Computed values

formula & symmetry & case & functional & result \\
\hline
NbMo2Se4Te2 & - & neutral Te vacancy in a sheet, 27-atom cell & hybrid DFT (HSE06) & mean density of states in a window of roughly ±0.4 eV centred on E$_{F}$ 0.289 states/eV per atom \\
Cs$_{2}$InCl$_{5}$ & I4mm & Tl$_{\mathrm{In}}$ center, site fraction 1/4 & GW (G0W0 from PBEsol) & calculated largest gap near E$_{F}$ 5.037 eV; calculated gap between the highest occupied and lowest unoccupied levels 5.037 eV \\
(100) Zr$_{2}$In surface & C2/m & film thickness 11.5 Å & DFT (r2SCAN) & mean density of states in a window of roughly ±0.2 eV centred on E$_{F}$ 0.828 states/eV per atom \\
Co3AgCu3 & R3m & - & PET-OMat-S (machine-learned potential) & C44 38.58 GPa; VRH Poisson's ratio 0.343; polycrystalline longitudinal elastic wave velocity v$_{l}$ 4.901 km s⁻¹; transverse sound velocity v$_{t}$ of the polycrystalline aggregate 2.394 km s⁻¹; Debye temperature (elastic) 346.4 K \\
Sc2Ge2Se5 & Cm & neutral H interstitial, 36-atom cell & optB88-vdW & calculated largest gap near E$_{F}$ 0.903 eV; calculated gap between the highest occupied and lowest unoccupied levels 0.000 eV \\
(010) Y$_{3}$Co$_{2}$Sn$_{3}$ surface & C2/m & film thickness 10.8 Å & SG4 & mean density of states in a window of roughly ±0.2 eV centred on E$_{F}$ 0.943 states/eV per atom \\
SrCu7O12 & Im-3 & Fe substituting for Cu (4-fold site), 1 in 14 & DFT (r2SCAN) & lattice parameter a 7.266 Å; mean dopant-site bond length (CN = 4) 1.857 Å; relative change in mean atomic volume 0.490 % \\
(100) Sr$_{2}$GaNbO$_{6}$ surface & I4/m & film thickness 8.3 Å & DFT (PBEsol) & IP 5.86 eV \\
La$_{3}$ScNi$_{8}$ & Cm & neutral V$_{\mathrm{Ni}}$ center (site 1 of 4), supercell size: 36 atoms & DFT (r2SCAN) & mean outward NN displacement Δr around the defect 0.118 Å; largest displacement of a host atom 0.631 Å \\
HfNiGe & F-43m & - & SevenNet-l3i5 (machine-learned potential) & incompressibility 136 GPa \\
(11-20) CsRbPtC$_{2}$ surface & P3m1 & film thickness 5.5 Å & DFT (PBEsol) & IP 1.33 eV \\
GdCo$_{4}$B & P6/mmm & neutral V$_{\mathrm{Co}}$ center (6-fold site), supercell size: 36 atoms & DFT (PBEsol) & mean density of states in a window of roughly ±0.4 eV centred on E$_{F}$ 1.186 states/eV per atom; electron spin polarization in an energy window around E$_{F}$ -42.26 %; maximum spin magnetic moment on a single atom 6.883 μB \\